Calculated properties

Crystal; Symmetry; System; Method; Remark; Result; experiment
HfNi6Ge6; P6/mmm, #191; (0001) plane strained biaxially by +1.5%, remaining dimensions unchanged; r2SCAN+SOC; -; "density of states within about 0.4 eV of the Fermi energy 0.558 states/eV per atom; total energy per atom referenced to zero strain 6.381 meV per atom; avg. in-plane stress (+ = tension) 4.960 GPa"; -
ZrTiSe2H2Br2; R3m; -0.75% biaxial strain in the (0001) plane; HSE06+D3; -; "cell length a 3.451 angstrom; unit-cell edge length c 41.30 angstrom; mass density 5.365 g/cm3; mean distance to the closest neighbouring atom 2.325 angstrom; minimum first-shell distance around Se 2.575 angstrom; longest Se bond length in the first coordination shell 2.706 angstrom"; -
ordered IrGa0.2Al0.8; P4/mmm, #123; -; CHGNet 0.3.0 (machine-learned potential); -; mean atomic volume 13.8 A^3/atom; -
C26H16Se2; P2/c, #13; -; r2SCAN+D4; -; theoretical Eg (direct) 2.565 eV; -
magnesium telluride; R-3m, #166; -; DFT-LDA; -; "C13 9.95 GPa; C33 29.98 GPa; C44 9.55 GPa; ν_VRH 0.307"; -
ordered Rb0.5K0.5P3; P4/nbm, #125; -; PET-MAD-S 1.6 (machine-learned potential); -; enthalpy of formation 0.05 eV per atom; -
Y4PtGa3; Imm2, #44; at p = 2 GPa; r2SCAN meta-GGA; -; theoretical bandgap energy 0.00 eV; -
SrCaMg2Zn2Ge4; C222, #21; [001] axis strained uniaxially by +2%; r2SCAN meta-GGA; -; "cell length a 6.113 angstrom; b-axis length 11.07 angstrom; unit-cell edge length c 6.285 angstrom; mass density 4.665 g/cm3; mean distance to the closest neighbouring atom 2.736 angstrom; minimum first-shell distance around Ca 3.308 angstrom"; -
Li2TlGaSe4; Aem2, #39; -; PET-OMAD-S (machine-learned potential); -; enthalpy of formation -0.71 eV per atom; -
Fe3CoNi8; Cmmm; +1% biaxial strain in the (001) plane; PBEsol+DMFT; -; "largest local d moment surviving at long times in the paramagnet 2.473 Bohr magnetons; instantaneous d-shell moment (maximum over sites) 2.713 Bohr magnetons"; -
Co3CuN; Pm-3m; -; HSE06 hybrid DFT; -; enthalpy of formation -0.05 eV per atom; -
half-Heusler TiNiGe; F-43m, #216; [111] axis strained uniaxially by +2.4%; HSE06 hybrid DFT; -; "theoretical Eg (direct) 1.694 eV; hole conductivity effective mass (directional harmonic mean) 0.713 m0; total energy per atom referenced to zero strain 6.706 meV per atom; tension-positive uniaxial stress 6.047 GPa"; -
LaScGeN2O2; P3m1, #156; -; WC; -; mean atomic volume 15.5 A^3/atom; -
YZr2Co3; P4/mmm, #123; -; DFT (PBEsol); doubtful; "density of states within about 0.2 eV of the Fermi energy 0.941 states/eV per atom; highest spin moment of any atom 0.619 Bohr magnetons"; -
Ti5Co2; C2/c, #15; at p = 15 GPa; DFT (PBEsol); -; theoretical bandgap energy 0.00 eV; -
chalcopyrite silver indium selenide; -; +1% equibiaxial strain in (110); PET-OMAD-S (machine-learned potential); -; "total energy per atom referenced to zero strain 1.252 meV per atom; avg. in-plane stress (+ = tension) 0.735 GPa"; -
SnPt4S3Se7; P3m1, #156; (0001) plane strained biaxially by -2.25%, remaining dimensions unchanged; r2SCAN+D3(BJ); -; "total energy per atom referenced to zero strain 15.98 meV per atom; avg. in-plane stress (+ = tension) -5.544 GPa"; -
ScZn3AlO6; R3m, #160; -; DFT-LDA; doubtful: it includes the strain energy of another functional's geometry; enthalpy of formation -2.61 eV per atom; -
carbon diselenide; Pnma, #62; -; GW (G₀W₀@HSE06); -; theoretical bandgap energy 4.10 eV; -
InGaO3; P61, #169; [0001] axis strained uniaxially by -2%; r2SCAN meta-GGA; -; theoretical Eg (direct) 2.582 eV; unstrained InGaO3 (β-Ga2O3 type, C2/m): band gap = 3.3 eV (approximate)
Y2Mn2Ga2C; C2/m, #12; -; PET-OMat-S (machine-learned potential); -; "Voigt–Reuss–Hill shear modulus 52.35 GPa; Hill-averaged Young's modulus 133.0 GPa; ν_VRH 0.271; polycrystalline P-wave velocity 5.183 km s⁻¹; vt (polycrystal) 2.906 km s⁻¹; Debye temperature (elastic) 375.9 K"; -
Ge5SnS5Se; P3m1, #156; -; r2SCAN meta-GGA; doubtful: it relaxed to a cell whose proportions differ from the given one's by over 8%; mean atomic volume 22.7 A^3/atom; -
BeCdHgSe3; P3m1, #156; +1% equibiaxial strain in (0001); DFT (PBEsol); -; theoretical Eg (direct) 0.294 eV; -
Ca2Rh3Zn; R-3m, #166; [0001] axis strained uniaxially by -1%; DFT (PBEsol); -; "density of states within about 0.2 eV of the Fermi energy 0.862 states/eV per atom; total energy per atom referenced to zero strain 0.890 meV per atom; tension-positive uniaxial stress -1.679 GPa"; -